DFT results

| Compound | Case | Functional | Remark | Result |
|---|---|---|---|---|
| Nb self-diffusion along the Σ3 (112)[1-10] symmetric tilt grain boundary in bcc Nb | - | RPBE | the same calculation in r2SCAN missed its lab check; may depend on the cell's width | activation energy in the easiest direction minus the bulk's -0.37 eV |
| Be diffusion along the coincidence interface of Rh(111) with Ti-terminated TiN(111) | matched at 16:13 surface cells, rotated by 13.9°, TiN strained by -0.4% and -0.4% | RPBE | the same calculation in r2SCAN missed its lab check; an idealized interface; metastable, as the host can rebuild around the defect | activation energy in the easiest direction minus the bulk's -0.41 eV; activation energy in the easiest direction minus the bulk's, plus the segregation energy -0.47 eV |
| O diffusion along the bcc Mo Σ3[1-10](112) STGB | - | RPBE | the same calculation in r2SCAN missed its lab check; the path in the bulk is nearly flat, and its top is unsure | activation energy in the easiest direction minus the bulk's 0.74 eV; activation energy in the easiest direction minus the bulk's, plus the segregation energy -0.63 eV |
| Re diffusion along the Σ7 (21-30)[0001] symmetric tilt grain boundary in hcp Ru | - | DFT (PBEsol) | the same calculation in r2SCAN missed its lab check; may depend on the cell's width | activation energy in the easiest direction minus the bulk's -2.95 eV; activation energy in the easiest direction minus the bulk's, plus the segregation energy -3.13 eV |
| Zr diffusion along the coincidence interface of Cu(001) with TiN(001) | commensurate 13:9 interface supercell, rotated 33.7°, TiN strained 1.5%/1.5% | RPBE | the same calculation in r2SCAN missed its lab check; an idealized interface; may depend on the cell's width | activation energy in the easiest direction minus the bulk's 0.22 eV; activation energy in the easiest direction minus the bulk's, plus the segregation energy -1.11 eV |
| Mg diffusion along the coincidence interface of Cu(111) with Ti(0001) | 4:3 surface unit cells, twist angle 30°, in-plane strain in Ti of -0.6% and -0.6% | DFT (PBEsol) | the same calculation in r2SCAN missed its lab check; an idealized interface; may depend on the cell's width | activation energy in the easiest direction minus the bulk's -0.20 eV; activation energy in the easiest direction minus the bulk's, plus the segregation energy -0.24 eV |
| Cl diffusion along the Cu(111)/O-terminated α-quartz SiO2(0001) coincidence interface | commensurate 4:1 interface supercell, rotated 0°, SiO2 strained 2.8%/2.8% | RPBE | the same calculation in r2SCAN missed its lab check; an idealized interface; may depend on the cell's width | activation energy in the easiest direction minus the bulk's 0.24 eV; activation energy in the easiest direction minus the bulk's, plus the segregation energy -1.78 eV |